First-principles data

Calculations on Zr substituting for Al neighboring interstitial H in wurtzite AlN [P63mc] (charge -1, spin 1/2, about Cs symmetry, nucleus: Al with 4 N at 1.83 to 1.91 Å, 5.31 Å from the atom with the most spin) with r2SCAN on HSE06 geometries (remark: the sign means little, as η is near 1) yield a ²⁷Al quadrupolar coupling constant of -3.66 MHz. Calculations on Ga substituting for Al neighboring interstitial H in θ-Al2O3 [C2/m] (charge 0, spin 1/2, on the Al site with 4 O at a mean 1.77 Å, about C1 symmetry, nucleus: Al with 6 O at 1.82 to 2.02 Å, 4.32 Å from the atom with the most spin) with PBEsol on HSE06 geometries (remark: this charge is never the stable one) yield a ²⁷Al quadrupolar coupling constant of -5.14 MHz and a spin-up minus spin-down electron count in the atom's Voronoi cell of 0.006 electrons.